DFT results

When chalcopyrite ZnGeSb$_{2}$ is calculated with HSE06, the theoretical least direct gap is 0.61 eV.